Relaxed structures from a DFT study of these cases:
- bis(ethylbenzene)molybdenum adsorbed on 4H-SiC(0001), with one OH on each top Si atom
- the reaction Mo(PhEt)2 → Mo(PhEt)* + PhEt (Mo(PhEt)2 = bis(ethylbenzene)molybdenum) on 4H-SiC(0001), with one OH on each top Si atom
- the reaction O-H* + Mo(PhEt)2 → O-Mo(PhEt)(PhEt·H)* (Mo(PhEt)2 = bis(ethylbenzene)molybdenum) on 4H-SiC(0001), with one OH on each top Si atom

They can include metastable forms and reference structures, such as a clean host or a free molecule. Learned potentials proposed many of the starting structures, and made any amorphous part.

A slab (C64H44MoO12Si48), relaxed in r2SCAN+rVV10 with the first 36 atoms held:
169
Lattice="10.6518 0 0 -5.3259 9.2248 0 0 0 35" pbc="T T F"
H 0 0 6
H 5.326 0 6
H 2.663 1.538 6
H 7.989 1.538 6
H 0 3.075 6
H 5.326 3.075 6
H -2.663 4.613 6
H 2.663 4.613 6
H 0 6.15 6
H 5.326 6.15 6
H -2.663 7.688 6
H 2.663 7.688 6
C 0 0 7.098
C 5.326 0 7.098
C 2.663 1.537 7.098
C 7.989 1.537 7.098
C 0 3.075 7.098
C 5.326 3.075 7.098
C -2.663 4.612 7.098
C 2.663 4.612 7.098
C 0 6.15 7.098
C 5.326 6.15 7.098
C -2.663 7.687 7.098
C 2.663 7.687 7.098
Si 3.551 0 7.729
Si 8.877 0 7.729
Si 0.888 1.537 7.729
Si 6.214 1.537 7.729
Si -1.775 3.075 7.729
Si 3.551 3.075 7.729
Si 0.888 4.612 7.729
Si 6.213 4.612 7.729
Si -1.775 6.15 7.729
Si 3.551 6.15 7.729
Si -4.438 7.687 7.729
Si 0.888 7.687 7.729
C 3.55 -0.001 9.618
C 8.877 0.001 9.616
C 0.889 1.539 9.617
C 6.214 1.536 9.617
C -1.775 3.076 9.617
C 3.55 3.076 9.617
C 0.889 4.612 9.617
C 6.213 4.612 9.618
C 3.552 6.149 9.616
C -1.776 6.152 9.617
C -4.437 7.686 9.617
C 0.888 7.688 9.616
Si 5.324 0.001 10.244
Si 2.665 1.537 10.246
Si 7.99 1.539 10.242
Si 0 3.076 10.244
Si 5.326 3.072 10.245
Si -2.662 4.613 10.245
Si 2.663 4.614 10.244
Si 0.001 6.148 10.244
Si 5.326 6.15 10.245
Si -2.664 7.688 10.247
Si 2.665 7.686 10.243
Si -5.324 9.223 10.243
C 0.003 -0.001 12.125
C 2.666 1.54 12.132
C 7.992 1.536 12.127
C 0.002 3.07 12.132
C 5.325 3.071 12.13
C -2.663 4.615 12.131
C 2.665 4.613 12.132
C -0.001 6.149 12.127
C 5.328 6.146 12.134
C -2.664 7.687 12.137
C 2.665 7.687 12.125
C -0.001 9.22 12.129
Si 7.1 3.075 12.748
Si -0.886 4.611 12.747
Si 4.44 7.689 12.746
Si 1.775 0.007 12.754
Si 4.44 1.532 12.758
Si 9.768 1.528 12.761
Si 1.779 3.075 12.762
Si 4.441 4.605 12.763
Si 7.101 6.147 12.768
Si 1.773 6.154 12.752
Si -0.886 7.681 12.765
Si 1.776 9.221 12.754
C 7.104 3.07 14.639
C -0.882 4.601 14.64
C 1.775 6.155 14.649
C 4.449 7.683 14.641
C 1.779 9.221 14.64
C 1.778 0.009 14.653
C 4.445 1.521 14.664
C 9.77 1.523 14.666
C 1.783 3.083 14.661
C 4.444 4.6 14.666
C 7.102 6.146 14.686
C -0.889 7.675 14.665
Si 0.011 3.067 15.249
Si -2.646 4.591 15.242
Si 5.323 6.147 15.249
Si 2.671 7.688 15.244
Si 2.675 1.549 15.261
Si 7.992 1.531 15.252
Si 5.342 3.055 15.256
Si 2.671 4.627 15.266
Si 0.006 6.133 15.257
Si -2.669 7.695 15.258
Si -5.318 9.21 15.261
Si 0.012 9.209 15.268
O 8.082 1.542 16.903
O 2.783 1.579 16.913
O 0.125 3.017 16.899
O 5.485 3.022 16.908
O -2.465 4.536 16.885
O 2.799 4.703 16.92
O 0.094 6.09 16.913
O 5.306 6.169 16.928
O 2.626 7.629 16.886
O -2.774 7.712 16.93
O 5.326 9.086 16.937
O -0.004 9.222 16.923
H 7.23 1.712 17.331
H 2.038 5.134 17.342
H -0.676 5.678 17.333
H 4.489 5.743 17.258
H -2.345 8.483 17.34
H 0.508 8.5 17.317
H 2.01 1.946 17.369
H 4.708 2.67 17.37
H -0.727 2.971 17.357
H 7.398 4.379 17.421
H 3.34 8.08 17.363
H -0.187 0.655 17.492
H -2.556 6.148 18.41
Mo 6.108 7.627 18.653
H 5.905 4.98 18.783
H 2.364 8.868 18.939
H 4.028 3.904 19.168
H 0.932 2.329 19.339
H 3.085 6.344 19.29
C 0.627 1.29 19.438
C -2.982 6.129 19.404
H 2.664 0.475 19.549
C 9.979 0.931 19.494
H 9.171 1.657 19.455
C 1.61 0.216 19.623
C 6.39 5.499 19.605
H 1.419 6.804 19.669
H 5.065 2.629 19.832
C 2.847 8.431 19.818
C 4.335 8.733 19.757
C 2.463 6.963 19.944
C 4.294 3.364 20.08
H -1.041 6.552 20.285
H 3.405 2.821 20.406
C -2.042 6.178 20.479
C -4.075 8.464 20.626
C 5.226 8.083 20.67
H 2.427 8.984 20.671
C 6.071 5.016 20.922
H 2.593 6.602 20.965
C 4.766 4.311 21.182
H 3.986 5.064 21.339
H -3.346 8.013 21.282
H 4.892 7.31 21.351
C -2.387 5.735 21.719
C 6.973 5.176 21.941
H 4.851 3.762 22.123
H -1.672 5.763 22.533
H 6.728 4.795 22.927
